- Mg7Se5Te2 (R3m, #160), +2% uniaxial strain along [11-20], other dimensions held: PET-OMat-S (machine-learned potential) E_strained − E_unstrained 2.259 meV atom⁻¹, σ (uniaxial, tension positive) 1.235 GPa
- CuAlTe2 (R3m, #160): r2SCAN meta-GGA near-Fermi-level density of states (DOS, window half-width ≈ 0.2 eV) 0.053 states/eV per atom
- Co2NiPd (P4/nmm, #129), on the lattice of Co2PtPd: DFT-LDA net spin moment 1.11 μ_B/atom
- ScIrRu2 (P4/mmm, #123): DFT (PBEsol) formation enthalpy -0.22 eV per atom
- NbMnCoPt (Pmmm, #47): PET-OMat-S (machine-learned potential) bulk modulus K 134 GPa
- ordered Cd0.4Hg0.4Zn0.2Se0.6S0.4 (Cm, #8), +1% biaxial strain in the (100) plane: evGW0@r2SCAN calculated VBM–CBM gap 0.86 eV
- C3H6N8 (P-1, #2): r2SCAN+D4 (remark: doubtful) harmonic mean of the directional hole effective masses 2.804 m_e
- TaFeIrNi (Pmmm, #47): DFT (PBEsol) (remark: without LO-TO splitting) highest Γ-point phonon frequency 252 1/cm
- In3Ga3P2Sb3As (P1, #1): r2SCAN meta-GGA lattice constant a 6.031 angstrom, cell parameter along the b axis 6.082 angstrom, length of lattice vector c 9.527 angstrom, density 5.284 g/cc, mean nearest-neighbour (NN) spacing 2.542 angstrom
- CdMnOS (P4/nmm, #129): r2SCAN meta-GGA (remark: not the ground state) optical reflectivity at a wavelength of 589 nm 14.41 %, index of refraction at 589 nm 2.035, optical extinction coefficient at a wavelength of 589 nm 0.547, index of refraction at 193 nm 1.515, optical extinction coefficient at a wavelength of 193 nm 1.240
- CoAu4Ni2Cu (P4mm, #99): DFT (PBEsol) (remark: doubtful) density 15.41 g/cc, lattice constant a 2.781 angstrom, length of lattice vector c 14.33 angstrom
- CoNiSn (F-43m, #216): RPA@PBEsol (remark: not the ground state; doubtful: it includes the strain energy of another functional's geometry) formation enthalpy 0.10 eV per atom
- Ti6VAl5 (P2/m, #10): DFT (PBEsol) formation enthalpy -0.33 eV per atom
- SrHg4Ge3 (P4/mmm, #123): HSE06 hybrid DFT formation enthalpy -0.09 eV per atom
- Ca2LaRuO6 (P-1, #2): vdW-DF-cx net spin moment 0.30 μ_B/atom
- FeCoNi3 (R3m, #160), at 16 GPa: r2SCAN meta-GGA average volume per atom 10.1 Å³ per atom
- CoNi2Ge (P4/mmm, #123): HSE06 hybrid DFT (remark: doubtful: it includes the strain energy of another functional's geometry) formation enthalpy -0.16 eV per atom
- YRhZn4 (F-43m, #216): DFT (PBEsol) formation enthalpy -0.48 eV per atom
- Sn2SiGe2 (R3m): DFT (PBEsol) near-Fermi-level density of states (DOS, window half-width ≈ 0.2 eV) 0.123 states/eV per atom
- MnFeCo4Ga2 (R-3m, #166), R-3m order with 50% unlike pairs: r2SCAN meta-GGA near-Fermi-level density of states (DOS, window half-width ≈ 0.4 eV) 0.593 states/eV per atom, spin polarisation of the electronic states near the Fermi level -15.96 %, largest local spin magnetic moment μ_spin 3.321 μ_B, relative energy vs. the R-3m ordering with 100% heteroatomic pairs 36.00 meV atom⁻¹
- SiH8 (I-4m2, #119), at 0.5 GPa: HSE06+D3 (remark: doubtful) electron band mass 0.77 m_e
- Sc2TiC2 (C2/m, #12): PBEsol+DMFT calculated VBM–CBM gap 0.00 eV
- FeCoSi (Pnma): N12 net spin moment 0.22 μ_B/atom
- Zr4P (Pm-3m, #221): r2SCAN meta-GGA formation enthalpy -0.38 eV per atom